DFT results

We ran HSE06 on r2SCAN geometries on β-Ga₂O₃:Zr (C2/m) with [Zr] = 1.6×10²¹ cm⁻³ (4.17% of the Ga sites) (dopants: neutral and periodic, site neighbors: 6 O, lattice: undoped r2SCAN, site symmetry: m, SOC: off) (remark: this method missed its lab check) and found that its calculated Δ(E_C − E_V) on doping for the host-like band edges is -0.023 eV. When Ca-doped InGaZnO₄ (R3m, 25% of Zn sites substituted, 3.1×10²¹ cm⁻³) (Ga/Zn layer-ordered crystal, periodic neutral dopants, pristine r2SCAN cell, no SOC) is calculated with TASK on r2SCAN geometries (remark: the same calculation in HSE06 missed its lab check), the calculated Δ(E_C − E_V) on doping for the host-like band edges is 0.436 eV. We ran LAK on r2SCAN geometries on 4H-SiC (P63mc) with As on 2.08% of the C sites (1.0×10²¹ cm⁻³) (periodic array of neutral dopants, site beside 4 Si (hexagonal), at the undoped r2SCAN lattice, site symmetry 3m, no spin-orbit coupling) (remark: the same calculation in HSE06 missed its lab check; another form is close in energy, and other methods may prefer it) and found that its calculated Δ(E_C − E_V) on doping for the host-like band edges is -0.148 eV. When In₂O₃ (Ia-3) doped on In sites at an atomic ratio Ge/(Ge + In) = 6.25% (1.9×10²¹ cm⁻³) (r2SCAN cell dimensions of the dopant-free crystal, periodic neutral dopants on 6-coordinate sites with O ligands, local point group -3, spin-orbit effects excluded) is calculated with LAK on r2SCAN geometries (remark: the same calculation in HSE06 missed its lab check; another form is close in energy, and other methods may prefer it), the calculated Δ(E_C − E_V) on doping for the host-like band edges is -0.146 eV. We ran TASK on r2SCAN geometries on InP (F-43m) with C on 6.25% of the P sites (1.2×10²¹ cm⁻³) (periodic array of neutral dopants, at the undoped r2SCAN+rVV10 lattice, no spin-orbit coupling) (remark: the same calculation in HSE06 missed its lab check) and found that its calculated Δ(E_C − E_V) on doping for the host-like band edges is -0.262 eV. We ran TASK on r2SCAN geometries on 4H-SiC (P63mc) doped with 7.6×10²⁰ cm⁻³ Ga (1.56% of the C sublattice) (dopants: neutral and periodic, site: hexagonal, neighbors: 4 Si, lattice: undoped r2SCAN, site symmetry: 3m, SOC: off) (remark: not checked against measurements; another form is close in energy, and other methods may prefer it) and found that its calculated Δ(E_C − E_V) on doping for the host-like band edges is 0.127 eV. When InGaZnO4 (R3m) with Ti on 4% of the Ga sites (4.9×10²⁰ cm⁻³) (crystal with Ga and Zn in separate layers, periodic array of neutral dopants, at the undoped r2SCAN lattice, no spin-orbit coupling) is calculated with TASK on r2SCAN geometries (remark: the same calculation in HSE06 missed its lab check), the calculated Δ(E_C − E_V) on doping for the host-like band edges is 0.031 eV. When 4H-SiC (P63mc) doped with 7.6×10²⁰ cm⁻³ P (1.56% of the Si sublattice) (ordered neutral k-site dopants, 4 C neighbors, undoped-host lattice (r2SCAN), site sym. 3m, w/o SOC) is calculated with LAK on r2SCAN geometries (remark: the same calculation in HSE06 missed its lab check; another form is close in energy, and other methods may prefer it), the calculated Δ(E_C − E_V) on doping for the host-like band edges is -0.037 eV. When Zr-doped InGaZnO₄ (R3m, 11.1% of Zn sites substituted, 1.4×10²¹ cm⁻³) (Ga/Zn layer-ordered crystal, periodic neutral dopants, pristine r2SCAN cell, no SOC) is calculated with LAK on r2SCAN geometries (remark: the same calculation in HSE06 missed its lab check), the calculated Δ(E_C − E_V) on doping for the host-like band edges is 0.176 eV. We ran r²SCAN on InAs (F-43m) with 6.25% of the In atoms replaced by Be (1.1×10²¹ cm⁻³) (neutral dopants in a periodic supercell, lattice constants fixed at the undoped r2SCAN+rVV10 values, without SOC) (remark: the same calculation in HSE06 missed its lab check) and found that its calculated Δ(E_C − E_V) on doping for the host-like band edges is 0.072 eV. When the R3m phase of InGaZnO₄ with aluminum impurities occupying 6.25% of the gallium lattice sites (7.7×10²⁰ per cm³) (Ga/Zn layer-ordered crystal, periodic neutral dopants, pristine r2SCAN cell, no SOC) is calculated with LAK on r2SCAN geometries (remark: the same calculation in HSE06 missed its lab check), the calculated Δ(E_C − E_V) on doping for the host-like band edges is 0.031 eV. We ran r²SCAN on Cd-substituted GaN (P63mc, Ga-site dopant fraction 2.08%, dopant density 9.2×10²⁰ cm⁻³) (periodic neutral impurities, r2SCAN lattice of the undoped host, spin-orbit coupling neglected) (remark: the same calculation in HSE06 missed its lab check) and found that its calculated Δ(E_C − E_V) on doping for the host-like band edges is -0.081 eV. When titanium-doped SnO₂ (space group P42/mnm) with 6.25% of the tin substituted (1.7×10²¹ dopant atoms/cm³) (periodic neutral impurities, r2SCAN lattice of the undoped host, spin-orbit coupling neglected) is calculated with HSE06 on r2SCAN geometries (remark: this method missed its lab check), the calculated Δ(E_C − E_V) on doping for the host-like band edges is 0.159 eV. We ran TASK on r2SCAN geometries on SiGe (F-43m) with N on 3.7% of the Si sites (8.7×10²⁰ cm⁻³) (ordered alloy, periodic array of neutral dopants, at the undoped r2SCAN lattice, no spin-orbit coupling) (remark: not checked against measurements) and found that its calculated Δ(E_C − E_V) on doping for the host-like band edges is 0.023 eV. When B-doped Ge (Fd-3m, 2.0×10²⁰ cm⁻³, 0.463 at.% substitutional B) (periodic dopants in charge state q = 0, undoped lattice parameters from r2SCAN, w/o SOC, CB edge taken as E_c(L)) is calculated with LAK on r2SCAN geometries (remark: the same calculation in HSE06 missed its lab check), the calculated Δ(E_C − E_V) on doping for the host-like band edges is -0.011 eV. We ran r²SCAN on β-Ga2O3 (C2/m) with Hf on 8.33% of the Ga sites (3.2×10²¹ cm⁻³) (periodic array of neutral dopants, site beside 6 O, at the undoped r2SCAN lattice, no spin-orbit coupling) (remark: the same calculation in HSE06 missed its lab check) and found that its calculated Δ(E_C − E_V) on doping for the host-like band edges is 0.233 eV.